Calculated properties

Compound, Space group, Method, Result
CdMgZn₂S₃Se, "Cm, #8", PET-OMAD-S (machine-learned potential), Voigt–Reuss–Hill shear modulus 22.70 GPa; modulus of elasticity (Hill average) 60.81 GPa; Γ-point frequency of the computational cell's topmost phonon branch 344.7 cm-1; CdZn₃S₃Se–CdMg₃S₃Se mixing energy (R3m endmembers as reference) 4.632 meV per atom; polycrystalline Poisson's ratio ν (Hill average) 0.339; longitudinal wave velocity of the polycrystalline aggregate 4.737 km s⁻¹
Sr2SnTiO6, P4/mmm, MACE-MPA-0 (machine-learned potential), Voigt–Reuss–Hill shear modulus 92.80 GPa; modulus of elasticity (Hill average) 232.0 GPa; elastic stiffness constant C11 281.4 GPa; elastic stiffness constant C12 101.2 GPa; elastic stiffness constant C13 86.37 GPa; elastic stiffness constant C33 281.3 GPa
Sn₃Si₂Ge₃, "Cm, #8", PET-MAD-S 1.6 (machine-learned potential), "Voigt–Reuss–Hill shear modulus 29.24 GPa; modulus of elasticity (Hill average) 74.27 GPa; Γ-point frequency of the computational cell's topmost phonon branch 350.3 cm-1; Sn₃Ge₅–Sn₃Si₅ mixing energy (Cm endmembers as reference) 1.154 meV per atom; polycrystalline Poisson's ratio ν (Hill average) 0.270; hardness (Vickers, empirical estimate) 4.415 GPa"
Ru₃RhAl₄, "Im3̄m, #229", PET-MAD-S 1.6 (machine-learned potential), Voigt–Reuss–Hill shear modulus 114.6 GPa; modulus of elasticity (Hill average) 288.7 GPa; Γ-point frequency of the computational cell's topmost phonon branch 356.2 cm-1; RhAl–RuAl mixing energy (Pm3̄m endmembers as reference) -30.50 meV per atom; polycrystalline Poisson's ratio ν (Hill average) 0.260; longitudinal wave velocity of the polycrystalline aggregate 6.620 km s⁻¹
InGa3Al2P6, P3m1, GFN1-xTB (tight binding), Voigt–Reuss–Hill shear modulus 35.96 GPa; modulus of elasticity (Hill average) 92.28 GPa; elastic stiffness constant C11 122.2 GPa; elastic stiffness constant C12 48.95 GPa; elastic stiffness constant C13 36.78 GPa; elastic stiffness constant C33 149.9 GPa
Sr₂HfTiO₆, "Fm3̄m, #225", PBE+U, Voigt–Reuss–Hill shear modulus 102.8 GPa; modulus of elasticity (Hill average) 254.6 GPa; polycrystalline Poisson's ratio ν (Hill average) 0.238; longitudinal wave velocity of the polycrystalline aggregate 6.941 km s⁻¹; transverse sound velocity v_t of the polycrystalline aggregate 4.069 km s⁻¹; Debye temperature from elastic constants 566.7 K
Nb₃W₃C₅, "Cm, #8", PET-OMAD-S (machine-learned potential), Voigt–Reuss–Hill shear modulus 158.6 GPa; modulus of elasticity (Hill average) 404.6 GPa; polycrystalline Poisson's ratio ν (Hill average) 0.276
Mg₃ZnGe₄O₁₂, "C2, #5", rigid-ion Morse (force field), Voigt–Reuss–Hill shear modulus 42.74 GPa; modulus of elasticity (Hill average) 104.1 GPa; Γ-point frequency of the computational cell's topmost phonon branch 919.2 cm-1; polycrystalline Poisson's ratio ν (Hill average) 0.217; longitudinal wave velocity of the polycrystalline aggregate 5.126 km s⁻¹; transverse sound velocity v_t of the polycrystalline aggregate 3.080 km s⁻¹